TaMoFe₄ in P3̄m1, no. 164 was studied in DFT (PBEsol) (remark: doubtful), where its electronic DOS in a window of about ±0.4 eV centered on the Fermi energy equals 1.269 states/eV per atom, its spin polarization near the Fermi level equals 4.68 %, its polycrystalline shear modulus in the Voigt-Reuss-Hill approximation equals 127.8 GPa, its Hill-averaged Young's modulus equals 327.7 GPa, its single-crystal elastic constant C11 equals 450.1 GPa and its single-crystal elastic constant C12 equals 165.2 GPa.
Within DFT-LDA, the neutral zinc vacancy (V_{Zn}) (site 4 of 6) in Mg₃Zn₈Ga in Cm, no. 8 (36-atom cell) is found to have an electronic DOS in a window of about ±0.4 eV centered on the Fermi energy of 0.291 states/eV per atom.
Within r2SCAN meta-GGA, La₄BiAs₂Te in P2/m, no. 10 is found to have an electronic DOS in a window of about ±0.4 eV centered on the Fermi energy of 0.330 states/eV per atom.
Within SG4, a neutral Pd vacancy in MgPt6Pd in Fm-3m (32-atom cell) is found to have an electronic DOS in a window of about ±0.4 eV centered on the Fermi energy of 1.009 states/eV per atom.
W substituting for Sc in ScS in P63/mmc (1 in 18) was studied in HSE06 hybrid DFT, where its electronic DOS in a window of about ±0.4 eV centered on the Fermi energy equals 0.400 states/eV per atom.
Within TM, a neutral Ca vacancy in CaMg2LaAg4 in R-3m (32-atom cell) is found to have an electronic DOS in a window of about ±0.4 eV centered on the Fermi energy of 0.581 states/eV per atom.
Sc2ZrAlC in P4/mmm was studied in WC, where its electronic DOS in a window of about ±0.4 eV centered on the Fermi energy equals 0.419 states/eV per atom.
Within DFT (PBEsol), ScNi5 in P6/mmm is found to have an electronic DOS in a window of about ±0.4 eV centered on the Fermi energy of 1.162 states/eV per atom, a spin polarization near the Fermi level of -21.14 % and a largest atomic spin magnetic moment of 0.310 μ_B.
P substituting for Ge (site 1 of 11) in SnGe11 in Pm (1 in 44) was studied in HSE12s (remark: doubtful), where its electronic DOS in a window of about ±0.4 eV centered on the Fermi energy equals 0.107 states/eV per atom.
Ba₂Pt₅Au₅ in Pmmm, no. 47 was studied in MS-B86bl, where its electronic DOS in a window of about ±0.4 eV centered on the Fermi energy equals 0.478 states/eV per atom.
A neutral O interstitial in PtCu3 in Pm-3m (32-atom cell) was studied in optB88-vdW, where its electronic DOS in a window of about ±0.4 eV centered on the Fermi energy equals 0.407 states/eV per atom.
Within DFT (PBEsol), the neutral antimony vacancy (V_{Sb}) in Sc₄SbTe₃ in Cmmm, no. 65 (32-atom cell) is found to have an electronic DOS in a window of about ±0.4 eV centered on the Fermi energy of 0.640 states/eV per atom.
Within r²SCAN+rVV10, PdPt₃Ge₂ in Pmc2₁, no. 26 is found to have an electronic DOS in a window of about ±0.4 eV centered on the Fermi energy of 0.183 states/eV per atom.
Ta4BiS7 in Cm (middle pair) was studied in rVV10, where its electronic DOS in a window of about ±0.4 eV centered on the Fermi energy equals 0.518 states/eV per atom.
Hafnium at the vanadium position (Hf_{V}) in Ti₅VC₃ in Cmmm, no. 65 (1 in 4) was studied in mBEEF, where its electronic DOS in a window of about ±0.4 eV centered on the Fermi energy equals 0.617 states/eV per atom.
Within rVV10, PtSSe in R3̄m, no. 166 is found to have an electronic DOS in a window of about ±0.4 eV centered on the Fermi energy of 0.167 states/eV per atom.
Within MS-PBEl, silver at the rhodium position (Ag_{Rh}) in MgRh₂NiC in P4/mmm, no. 123 (1 in 12) is found to have an electronic DOS in a window of about ±0.4 eV centered on the Fermi energy of 0.415 states/eV per atom.
Within HSE06 hybrid DFT, Ta₁₃Mo₃ in Amm2, no. 38 is found to have an electronic DOS in a window of about ±0.4 eV centered on the Fermi energy of 0.926 states/eV per atom.
Carbon at the oxygen position (C_{O}) (next to 2 Ga and 1 Ir) in IrGaO₄ in I4₁md, no. 109 (12.5% C) was studied in OFR2, where its electronic DOS in a window of about ±0.4 eV centered on the Fermi energy equals 0.376 states/eV per atom.
Neutral interstitial carbon (Cᵢ) in Pt₃Au in R3̄m, no. 166 (36-atom cell) was studied in r2SCAN meta-GGA, where its electronic DOS in a window of about ±0.4 eV centered on the Fermi energy equals 0.995 states/eV per atom.
Neutral interstitial hydrogen (Hᵢ) in ScCu₉In₂ in C2/m, no. 12 (36-atom cell) was studied in r2SCAN meta-GGA, where its electronic DOS in a window of about ±0.4 eV centered on the Fermi energy equals 0.426 states/eV per atom.
Within HSE06 hybrid DFT, YMo₂Si₂C in P4/mmm, no. 123 is found to have an electronic DOS in a window of about ±0.4 eV centered on the Fermi energy of 0.357 states/eV per atom.
Y₂Pt₉Ag in P4/mmm, no. 123 was studied in rev-vdW-DF2, where its electronic DOS in a window of about ±0.4 eV centered on the Fermi energy equals 0.800 states/eV per atom.
A neutral tin interstitial (Snᵢ) in Zr₃SnTe₈ in P6₃mc, no. 186 (24-atom cell) was studied in r2SCAN meta-GGA, where its electronic DOS in a window of about ±0.4 eV centered on the Fermi energy equals 0.282 states/eV per atom.
Within optB86b-vdW, cadmium at the magnesium position (Cd_{Mg}) in MgRh₃B in C2, no. 5 (1 in 6) is found to have an electronic DOS in a window of about ±0.4 eV centered on the Fermi energy of 0.670 states/eV per atom.
Within DFT (PBEsol), Hf₂Ge in I4/mcm, no. 140 is found to have an electronic DOS in a window of about ±0.4 eV centered on the Fermi energy of 0.436 states/eV per atom.
Within HISS, Pt₂Cu₃ in P4₂/m, no. 84 is found to have an electronic DOS in a window of about ±0.4 eV centered on the Fermi energy of 0.315 states/eV per atom.
The neutral barium vacancy (V_{Ba}) (next to 6 As and 8 Pd) in Ba₂Pd₃As₃ in Immm, no. 71 (32-atom cell) was studied in GAM, where its electronic DOS in a window of about ±0.4 eV centered on the Fermi energy equals 0.452 states/eV per atom.
Within r2SCAN meta-GGA, cadmium at the aluminum position (Cd_{Al}) in La₂Ir₄AlSn₃ in P4̄m2, no. 115 (1 in 4) is found to have an electronic DOS in a window of about ±0.4 eV centered on the Fermi energy of 0.568 states/eV per atom.
BaCaO20 in I4/mmm was studied in rev-vdW-DF2, where its electronic DOS in a window of about ±0.4 eV centered on the Fermi energy equals 0.871 states/eV per atom.
Neutral interstitial carbon (Cᵢ) in AgSn₂ in I4/mmm, no. 139 (27-atom cell) was studied in DFT (PBEsol), where its electronic DOS in a window of about ±0.4 eV centered on the Fermi energy equals 0.387 states/eV per atom.
Within HSEsol, lead at the magnesium position (Pb_{Mg}) in Mg₂Pd₃Sn₃ in P6₃/mcm, no. 193 (1 in 8) is found to have an electronic DOS in a window of about ±0.4 eV centered on the Fermi energy of 0.284 states/eV per atom.